Computed values

Nb7Hf2 (C2/m)
functional: hybrid DFT (HSE06)
E_form: 0.1 eV per atom

Al4CuW (I4/mmm)
functional: DFT (r2SCAN)
density: 5.588 g/cc
⟨dNN⟩: 2.586 Å
cell parameter a: 6.194 Å
cell parameter along the c axis: 5.504 Å
W-site bond length averaged over the 10 nearest neighbours: 2.619 Å

LaSe2 (Immm)
functional: BLYP
average volume per atom: 32 Å3/atom

PtNi3Nb2 (C2)
functional: PET-OMat-S (machine-learned potential)
B0: 203 GPa

CdI2-type VTe2, +4.5% shear strain between [1-100] and [11-20]
functional: HSE06+D3(BJ)
magnetic moment per atom: 0.4 μ_B/atom

NbRb2SeCl5 (I4mm), at 2 GPa
functional: DFT (r2SCAN)
average volume per atom: 27 Å3/atom

TiCs2IBr4Cl (I4mm)
functional: PET-OMAD-S+D3(BJ) (machine-learned potential)
E_form: -1.8 eV per atom

GaAl3Cu2O8 (R-3m)
functional: DFT-PBEsol
average volume per atom: 10 Å3/atom

AlGa2P2As (Cm), +1.6% uniaxial strain along [100], other dimensions held
functional: DFT-PBEsol
energy difference ΔE with respect to the unstrained lattice: 2.495 meV/atom
σ (uniaxial, tension positive): 2.352 GPa

TaScO4 (I-4m2)
functional: hybrid DFT (HSE06)
calculated bandgap: 4.3 eV

AgPdSr2 (R3m)
functional: PET-MAD-S 1.6 (machine-learned potential)
average volume per atom: 35 Å3/atom

CdNaRbTe2 (I-4m2)
functional: hybrid DFT (HSE06)
calculated min. direct gap: 1.848 eV

Ga5AsSb4 (Cm)
functional: DFT (r2SCAN)
average electron effective mass: 0.02 m_e

AlCo2Ti2 (Immm)
functional: PET-OMat-S (machine-learned potential)
isotropic shear modulus μ (Hill approximation): 50.32 GPa
polycrystalline Young's modulus (Hill): 136.0 GPa
Poisson's ratio from the Hill-averaged bulk and shear moduli: 0.351
aggregate compressional wave velocity VP: 6.170 km/s
transverse sound velocity vt of the polycrystalline aggregate: 2.953 km/s
Debye temperature (elastic): 411.7 K

Zn5BeO6 (P31m)
functional: hybrid DFT (HSE06)
calculated bandgap: 3.1 eV

TlY2CsSe4 (P-6m2), +1% uniaxial strain along [0001], other dimensions held
functional: PET-MAD-S 1.6 (machine-learned potential)
energy difference ΔE with respect to the unstrained lattice: 0.668 meV/atom
σ (uniaxial, tension positive): 0.683 GPa

Zn2CaSr3N3Cl3 (Cm)
functional: HISS
calculated bandgap: 3.5 eV

AlCuTa (P-62m), on the lattice of TaIrAl
functional: vdW-DF-cx
DOS within ~0.2 eV of EF: 0.760 states/eV per atom

VK3O4 (I-42m), -2% biaxial strain in the (001) plane
functional: DFT (r2SCAN)
calculated min. direct gap: 4.224 eV

K4FrBr5 (Immm), +2.4% uniaxial strain along [010]
functional: PET-MAD-S 1.6+D3(BJ) (machine-learned potential)
energy difference ΔE with respect to the unstrained lattice: 2.345 meV/atom
σ (uniaxial, tension positive): 0.752 GPa

OsCa2O6 (P-3)
functional: DFT-PBEsol
remark: without LO-TO splitting
ω_max(Γ): 805 cm^-1

RbAgZnSe2 (Cmme)
functional: DFT (LDA)
remark: doubtful: it includes the strain energy of another functional's geometry
E_form: -0.6 eV per atom

TiNbC (P4/nmm)
functional: DFT-PBEsol
remark: doubtful
Drude plasma frequency for light polarized along c: 1.531 eV
ρλ figure of merit for c-axis transport: 79.51 10⁻¹⁶ Ω m²

TaNbCo2Si2 (P-4m2)
functional: r2SCAN+rVV10
average volume per atom: 15 Å3/atom